Computed values

Q: What does DFT (r2SCAN) give for MnRh4In3 in P4/mmm?
A: The interband contribution to ε2 at 0.5 eV is 28, the interband contribution to ε2 at 0.75 eV is 26, the interband contribution to ε2 at 1 eV is 29, the interband contribution to ε2 at 1.25 eV is 25, the interband contribution to ε2 at 1.5 eV is 21 and the interband contribution to ε2 at 2 eV is 19.

Q: What does DFT (r2SCAN) give for TmPtAl in Pnma?
A: The interband contribution to ε2 at 3 eV is 13 and the interband contribution to ε2 at 5 eV is 6.7.

Q: What does DFT (r2SCAN) give for NiPdCuGa in I4̄m2?
A: The interband contribution to ε2 at 3 eV is 9.7 and the interband contribution to ε2 at 5 eV is 6.2.

Q: What does DFT (r2SCAN) give for Hf3ZnAl2 in P4/mmm?
A: The interband contribution to ε2 at 3 eV is 15 and the interband contribution to ε2 at 5 eV is 9.4.

Task: estimate the DFT (r2SCAN) result for Mg₃Au₄Al₂ in C2/m.
Answer: interband contribution to ε2 at 3 eV 10 and interband contribution to ε2 at 5 eV 3.5

Task: estimate the DFT (r2SCAN) result for BaPd₄CuSb₂ in R3̄m.
Answer: interband contribution to ε2 at 3 eV 7.7 and interband contribution to ε2 at 5 eV 6.1

Q: What does DFT (r2SCAN) give for BaSr₃Al₈ in P3m1?
A: The interband contribution to ε2 at 3 eV is 13 and the interband contribution to ε2 at 5 eV is 4.4.

Task: estimate the DFT (r2SCAN) result for Sm₂Pt₆P₃ in I4₁/amd.
Answer: interband contribution to ε2 at 0.5 eV 59, interband contribution to ε2 at 0.75 eV 33, interband contribution to ε2 at 1 eV 23, interband contribution to ε2 at 1.25 eV 18, interband contribution to ε2 at 1.5 eV 17 and interband contribution to ε2 at 2 eV 17